Calculated properties

orthorhombic SrFePt (space group Imma, no. 74) (-2.4% uniaxial strain along [100]) was studied in PET-OMat-S (machine-learned potential), where its elastic strain energy equals 3.721 meV/atom and its uniaxial stress (+ tensile, − compressive) equals -2.505 GPa. Within DFT-PBEsol, MnS (space group R-3m) (+3.6% biaxial strain in the (0001) plane) is found to have a net magnetic moment μ of 0.00 μB/atom.